Crystal	Case	Functional	Remark	Smallest bond length d(Al–N) [Å]	Maximum Al–N bond length [Å]	Al–C bond length to the adsorbate [Å]
bare, unpassivated (101̄0) AlN	surface Al atom (bonded to 3 N, and to C of the adsorbate; 0.1 Å above the adsorbate-free surface's top heavy atom) beside reacted AlEt3 (split into C4H10Al (on Al and N) and C2H5 (on Al)), adsorbed at an areal density of 1.08/nm²	r2SCAN+rVV10	other products may be lower	1.88	1.93	2.02